{"formula": "gas-phase dissociative electron attachment e⁻ + tBuCHO → (CH3)2CCHO⁻ + CH3", "case": "parent molecule: 2,2-dimethylpropanal", "xc": "r2SCAN-D4//ωB97X-D3(BJ)", "remark": "not checked against measurements", "thermodynamic threshold energy at 0 K [eV]": 1.43}
{"formula": "m-ZrO2", "case": "interstitial Cu (Cu_i) diffusion, path: the lowest for long-range travel, charge +2", "xc": "HSE06", "remark": "a rival form or path lies close; not checked against measurements", "migration volume ΔVm = ∂Em/∂P [Å^3]": 7.3}
{"formula": "an isolated pair of neutral Y and Cd atoms", "case": "lowest electronic state found, relative to the separate atoms", "xc": "scalar-relativistic r2SCAN", "remark": "not checked against measurements", "V(r = 2.2 Å) [eV]": 2.220, "V(r = 2.4 Å) [eV]": 0.857, "V(r = 2.6 Å) [eV]": 0.209, "V(r = 2.8 Å) [eV]": -0.090, "V(r = 3 Å) [eV]": -0.265}
{"formula": "gas-phase dipolar dissociation e⁻ + SnF4(CO) → SnF4⁻ + CO⁺ + e⁻", "xc": "B2GP-PLYP-D3(BJ)//ωB97X-D3(BJ)", "remark": "not checked against measurements", "thermodynamic threshold energy at 0 K [eV]": 11.82}
{"formula": "a-MoO3 surface (4.1 OH nm⁻²) representing the native oxide of molybdenum", "case": "reaction hexyne → C6H10* (in which its C bonds to the surface's O; hexyne = 3-hexyne), surface cell area 1.46 nm², p = 10 Pa", "xc": "transition-state theory on optB88-vdW//r2SCAN+rVV10", "remark": "r2SCAN+rVV10 missed its lab check on sticking probabilities; one patch of a glass that a learned potential made; the path was followed in a higher electronic state; with estimated vibrations", "log10(net TOF / s⁻¹) at 150 °C, without competing reactions": -4.8, "log10(net TOF / s⁻¹) at 250 °C, without competing reactions": -4.1, "log10(net TOF / s⁻¹) at 350 °C, without competing reactions": -3.5, "log10(net TOF / s⁻¹) at 450 °C, without competing reactions": -3.7}
{"formula": "amorphous In-Ga-Zn oxide (In:Ga:Zn = 1:1:4)", "case": "In atom (with a share of the trapped electrons; neighbours O at 2.04, 2.17, 2.28 and 2.33 Å; nearest metal In at 2.77 Å; 4.16 Å from the defect) at interstitial H (charge -1; as a hydroxyl; nearest metals Ga at 2.5 Å, Zn at 2.7 Å, In at 2.8 Å, Ga at 3.4 Å and Zn at 3.6 Å)", "xc": "r²SCAN", "remark": "not checked against measurements; a learned potential made the glass; metals trap two of the electrons, and in HSE06 such forms are almost never as stable as charge +1; includes a lasting rearrangement of the glass; without the cell's charged background, about 0.2 eV higher per unit of positive charge; with the core hole its sign may differ", "In 1s XPS binding energy shift (initial-state approximation) referenced to the mean of all In sites in the defect-free film [eV]": -0.24, "initial-state In 1s core-level binding energy shift relative to the same atom in the defect-free structure [eV]": -0.38}
{"formula": "amorphous indium-zinc oxide (1:3 In:Zn)", "case": "Zn atom (bonded to 4 O; 3.86 Å from the defect) at interstitial H (charge -1; as a hydroxyl; nearest metals Zn at 2.4 Å, Zn at 2.5 Å, Zn at 2.6 Å, Zn at 2.6 Å and Zn at 2.7 Å)", "xc": "r²SCAN", "remark": "not checked against measurements; a learned potential made the glass; it may ionize in a larger cell; metals trap two of the electrons, and in HSE06 such forms are almost never as stable as charge +1; without the cell's charged background, about 0.2 eV higher per unit of positive charge; with the core hole its sign may differ", "Zn 1s XPS binding energy shift (initial-state approximation) referenced to the mean of all Zn sites in the defect-free film [eV]": 0.20, "initial-state Zn 1s core-level binding energy shift relative to the same atom in the defect-free structure [eV]": -0.04}
{"formula": "the reaction Cu(hfac)* + H* → Cu* + Hhfac* on Cu(111)", "case": "Hhfac: hexafluoroacetylacetone (enol), hfac: hexafluoroacetylacetonate", "xc": "harmonic transition-state theory on optB88-vdW//rev-vdW-DF2", "remark": "the same calculation in rev-vdW-DF2 missed its lab check on barriers; the saddle has no imaginary mode on a rigid slab; the saddle is only one stage's, and another may be higher; DFT didn't follow the whole path", "log10 of the forward rate constant in s⁻¹ at 200 °C, per site at unit coverages": -0.9, "log10 of the forward rate constant in s⁻¹ at 300 °C, per site at unit coverages": 1.4, "log10 of the forward rate constant in s⁻¹ at 400 °C, per site at unit coverages": 3.0, "log₁₀(k_−1/s⁻¹), reverse step, per site with θ = 1 for each reacting adsorbate, T = 300 °C": 7.8}
{"formula": "aqueous [Si(C2O4)2(OH)(H2O)]⁻", "case": "octahedral, singlet, ligand bound by 4 carboxyl O; ligand, in any protonation state: oxalate", "xc": "B3LYP-D4/C-PCM with 12 explicit outer waters", "mean Si–O_carboxyl distance [Å]": 1.808, "average Si–O distance to the hydroxo ligands [Å]": 1.688, "average Si–Ow bond distance [Å]": 1.816, "total number of HBs donated to the outer solvating waters": 3, "number of solute–outer water hydrogen bonds with the solute as acceptor": 5}
{"formula": "Pbcn Hf0.5Zr0.5O2 (010) slab in vacuum (6 cation layers)", "case": "Miller indices referred to a 4.9 × 5.7 × 5.2 Å cell, alternating Hf and Zr planes, 1 H2O adsorbed per 26 Å² cell on each surface", "xc": "r2SCAN+rVV10", "remark": "not checked against measurements; it may have no barrier to the lower form; sensitive to the arrangement of H; only metastable; the k-mesh can miss a band edge", "E_vac − E_VBM at the surface with the higher E_vac [eV]": 7.50, "depth of the valence band maximum below the lower of the two surface vacuum levels [eV]": 7.11, "electron affinity of the surface with the higher vacuum level [eV]": 2.80, "electron affinity χ at the face with the lower vacuum level [eV]": 2.40, "calculated band-gap energy (counting any surface states) [eV]": 4.71}
{"formula": "Mn-doped (10-12)[1-210] symmetric tilt grain boundary in hcp Ru", "case": "sitting substitutionally on Ru positions, solute excess counted as 1.46 solute atoms per nm²", "xc": "r2SCAN + Landauer transport", "remark": "this method missed its lab check on pure metals' clean boundaries; what a magnetic solute adds depends strongly on the functional; the functionals differ on the solute's moment; may not be converged", "specific resistance of the spin-up channel [fΩ m²]": 1.07, "specific resistance for spin-down electrons [fΩ m²]": 1.08}
{"formula": "a-InGaZnO4 obtained at a quenching rate of 3 K ps⁻¹", "case": "Ga atom (neighbours O at 1.81, 1.82 and 1.86 Å; H at 1.61 Å; nearest metal Zn at 2.98 Å; 1.61 Å from the defect) at an O vacancy holding one H (charge +1; as H on metal; the missing O was bonded to 2 Ga and 1 Zn; nearest metals Ga at 1.7 Å, Zn at 1.8 Å, Ga at 2.1 Å, Zn at 3.6 Å and In at 3.6 Å)", "xc": "HSE06 on r2SCAN geometries", "remark": "such values missed their lab check; a learned potential made the glass; includes a lasting rearrangement of the glass", "C_Q (e²qQ/h) of ⁷¹Ga [MHz]": -10.7, "asymmetry ηQ of the quadrupole coupling tensor": 0.69}
{"formula": "gaseous FeCp(SiH3)(CO)⁻", "case": "doublet, anion of: carbonyl(cyclopentadienyl)(silyl)iron", "xc": "ωB97X-D3(BJ)", "zero-point vibrational energy (ZPVE) [eV]": 3.178}
{"formula": "formation of [NbO(C5H7O2)(OH)2(H2O)] from [NbO(OH)3(H2O)2] and C5H8O2 in aqueous solution with release of 2 H2O", "case": "ligand, in any protonation state: acetylacetonate", "xc": "ωB97M-V/SMD//B3LYP-D4 with 12 explicit outer waters plus a DLPNO-CCSD(T) correction found without them", "remark": "not checked against measurements, and ωB97M-V/SMD's mean absolute error on binding constants is 1.8 log units", "logarithm of the equilibrium constant (log_10 K) at 25 °C": 6.0}
{"formula": "gas-phase reaction between WO2Cl2 and CH3OH yielding the addition product WO(CH3O)(OH)Cl2", "xc": "r2SCAN-D4//ωB97X-D3(BJ)", "remark": "not checked against measurements", "H(products) − H(reactants) at 298 K [kJ mol⁻¹]": -76.8}
{"formula": "Si", "sg": "Fd-3m", "case": "ordered alloy with B substituting for 1 of 16 Si atoms, charge-neutral Si15B cell with F-43m symmetry, sheared on the (111) plane in the [11-2] direction, remaining stresses relaxed to zero", "xc": "r²SCAN", "Si–Si distance for the most elongated Si–Si neighbor pair under 38.5% shear strain [Å]": 2.594, "Si–Si distance for the most elongated Si–Si neighbor pair under 42% shear strain [Å]": 3.644}
{"formula": "ZnO", "case": "Mg–vacancy defect pair (Mg_Zn–V_Zn), charge -1, spin 1/2, about Cs symmetry, nucleus: Zn with 4 O at 1.96 to 1.98 Å, 3.55 Å from the atom with the most spin", "xc": "r2SCAN on HSE06 geometries", "remark": "the isotropic part lacks core polarization", "isotropic hyperfine coupling constant of ⁶⁷Zn [MHz]": -3.33, "axial hyperfine parameter b(⁶⁷Zn) (where A∥ = a + 2b) [MHz]": -0.36}
{"formula": "amorphous Ga2O3", "case": "Ga atom (with a share of the trapped electrons; neighbours O at 1.86, 1.93 and 2.11 Å; H at 2.04 Å; nearest metal Ga at 2.44 Å; 1.5 Å from the defect) at an O vacancy holding one H (charge -1; as H on metal; the missing O was bonded to 3 Ga; nearest metals Ga at 1.5 Å, Ga at 1.7 Å, Ga at 2.2 Å, Ga at 2.9 Å and Ga at 3.4 Å)", "xc": "r²SCAN", "remark": "not checked against measurements; a learned potential made the glass; metals trap two of the electrons, and in HSE06 such forms are almost never as stable as charge +1; includes a lasting rearrangement of the glass; without the cell's charged background, about 0.2 eV higher per unit of positive charge; with the core hole its sign may differ", "Ga 1s XPS binding energy shift (initial-state approximation) referenced to the mean of all Ga sites in the defect-free film [eV]": 0.10, "initial-state Ga 1s core-level binding energy shift relative to the same atom in the defect-free structure [eV]": 0.21}
{"formula": "D022 TaPd3", "sg": "I4/mmm", "case": "(100) single crystal, in-plane transport perpendicular to [010], fully diffuse surface scattering (p = 0)", "xc": "r2SCAN + a Boltzmann size-effect model", "remark": "not checked against measurements; its bulk resistivity comes from a calculation that missed its lab check", "square-wire resistivity at 295 K and 5 nm linewidth [micro-ohm cm]": 54.9, "square-wire resistivity at 295 K and 10 nm linewidth [micro-ohm cm]": 33.4, "square-wire resistivity at 295 K and 20 nm linewidth [micro-ohm cm]": 22.4}
{"formula": "gas-phase reaction CoCp(C2Me2)(CO) → CoCp(CO) + butyne", "case": "C2Me2: 2-butyne, butyne: 2-butyne", "xc": "CCSD(T)//PBE0-D3(BJ)", "remark": "a large T1 diagnostic", "BDE_298 [kJ mol⁻¹]": 135.9}
{"formula": "adsorbed AlH(CH3)F on Al/Ir-terminated IrAl(110)", "xc": "rev-vdW-DF2", "remark": "this method missed its lab check on binding energies; a bond is so stretched that an adsorbate may be little more than its pieces", "harmonic free energy of adsorption at 10 Pa and 200 °C [eV]": -1.80, "harmonic free energy of adsorption at 10 Pa and 300 °C [eV]": -1.53, "harmonic free energy of adsorption at 10 Pa and 400 °C [eV]": -1.26}
{"formula": "antipolar orthorhombic (Pbca) Hf0.5Zr0.5O2 doped with 6.25 cat.% Ge", "case": "in-plane cell vectors of the polar phase's (111) plane scaled by -1% biaxial strain, own orientation of lowest energy, one special quasi-random Hf15Zr15Ge2O64 cell", "xc": "r2SCAN+rVV10", "effective number of nearest neighbors of Ge": 5.8, "mean bond length around Ge [Å]": 1.945, "effective number of nearest neighbors of Hf": 6.8, "mean bond length around Hf [Å]": 2.130, "effective number of nearest neighbors of Zr": 6.8, "mean bond length around Zr [Å]": 2.143}
{"formula": "amorphous In-Ga-Zn-O (In:Ga:Zn = 5:1:3)", "case": "O atom (bonded to 1 In, 1 Ga and 1 Zn; to 1 In, 1 Ga and 2 Zn without the defect; 2.99 Å from the defect) at interstitial H (charge -1; as a hydroxyl; nearest metals Zn at 2.4 Å, Zn at 2.5 Å, In at 2.5 Å, In at 2.9 Å and In at 3.3 Å)", "xc": "r²SCAN", "remark": "such values missed their lab check; a learned potential made the glass; it may ionize in a larger cell; metals trap two of the electrons, and in HSE06 such forms are almost never as stable as charge +1; includes a lasting rearrangement of the glass", "¹⁷O quadrupolar coupling constant C_Q [MHz]": 5.92, "asymmetry ηQ of the quadrupole coupling tensor": 0.37}
{"formula": "gaseous AlH3(NH3)", "case": "name: amminetrihydridoaluminium", "xc": "binary-encounter-Bethe (BEB) theory on Hartree-Fock orbitals with an ωB97M-V threshold", "remark": "not checked against measurements", "total ionisation cross section σ_ion for 100 eV electrons [Å²]": 7.17, "total ionisation cross section σ_ion for 200 eV electrons [Å²]": 5.36, "total ionisation cross section σ_ion for 500 eV electrons [Å²]": 3.01, "total ionisation cross section σ_ion for 1000 eV electrons [Å²]": 1.80}
{"formula": "S-segregated Cu(111)/wz-AlN(0001) coincidence interface, Al-terminated", "case": "solute substitution for Cu at a distance of 1.3 Å from the interface plane, one solute per 0.72 nm², 13:9 surface-cell coincidence, 13.9° rotation, strain on AlN -2.2% and -2.2%", "xc": "r²SCAN", "remark": "not checked against measurements; an idealized interface, with no sites tried inside the AlN", "energy of the segregated solute minus that of the solute on a substitutional site in bulk Cu [eV]": -1.38}
{"formula": "amorphous Al2O3 with 7.2 OH per nm²", "case": "reaction O-H* + MoCp2H2 → O-MoH2(C5H5)* + CpH (MoCp2H2 = bis(cyclopentadienyl)dihydridomolybdenum) at a full inhibitor layer of acetic acid (bound by AcOH + OH* → C2H3O2* + H2O; 5.4 per nm²), less one molecule per cell,, 1.11 nm² cell", "xc": "rev-vdW-DF2//r2SCAN+rVV10", "remark": "not checked against measurements; a higher saddle may lie on the way; an unconfirmed saddle; one patch of a glass that a learned potential made; the reference layer relaxed to a lower form; the slab has a lower form", "saddle-point energy relative to the isolated reactants [eV]": 3.30, "transition-state energy relative to the adsorbed state [eV]": 3.98, "transition-state energy difference between the inhibited and uninhibited surfaces (inhibited − uninhibited, each at its best site) [eV]": 2.66}
{"formula": "the gas-phase ligand exchange TiBr4 + SiH2I2 → TiBr3I + SiH2BrI", "xc": "ωB97X-D3(BJ)", "r_Ti–I (new bond in product 1) [Å]": 2.49, "Mayer's bond order for the new titanium-iodine bond in the first-listed product": 1.33, "Hirshfeld partial charge on the Ti atom of the first product [e]": 0.27, "d(Si–Br) of the new bond in the second product [Å]": 2.20, "Mayer bond index for the Si-Br bond formed in the second product": 1.17, "net charge on Si in the second product from Hirshfeld population analysis [e]": 0.27}
{"formula": "CH3C(CH)NH* dissociation to CH3C(CH)N* + H* on the NiAl(110) surface exposing both Al and Ni", "xc": "rev-vdW-DF2", "remark": "not checked against measurements", "ΔE_rxn (species adsorbed separately) [eV]": 0.15}
{"formula": "excess Mg atom in non-crystalline Cu50Ta50", "case": "relaxed from the largest voids, site-averaged", "xc": "RPBE on r2SCAN geometries", "remark": "not checked against measurements; a learned potential made the glass", "solution energy relative to bulk Mg [eV]": 0.77, "dissolution energy at the saddle point of the lowest-barrier hop, relative to bulk Mg [eV]": 2.06}
{"formula": "an extra Bi atom in organosilicate glass (SiCOH) with two methyl groups to three Si", "case": "charge 0, mean over cells' lowest sites", "xc": "r2SCAN+rVV10 on r2SCAN geometries", "remark": "not checked against measurements; the glass is a bond-switching model", "solution energy relative to bulk Bi [eV]": 2.22, "solution energy relative to a free Bi atom [eV]": -0.32}
{"formula": "TiBr4 on the bare CoSi2(111) surface, terminated by a complete Si-Co-Si trilayer", "case": "coverage 0.91 per nm², reacted: split into TiBr3 (on Co and Si) and Br (on Co and Si), 1 Br-Ti bond opened", "xc": "r2SCAN+rVV10", "remark": "not checked against measurements; other products may be lower", "reaction energy for chemisorption from the gas, with reaction at the surface (negative = exothermic) [eV]": -1.85}
{"formula": "adsorption of AlCl3 on fluorinated anatase TiO2(101) bearing 5.2 terminal and 5.2 bridging F per nm²", "case": "molecular adsorption, coverage 0.86 nm⁻²", "xc": "ωB97M-V//r2SCAN+rVV10", "remark": "not checked against measurements; counts from the monomer, though the vapour can be largely dimers", "energy of adsorption, negative when adsorption is favorable [eV]": -0.97}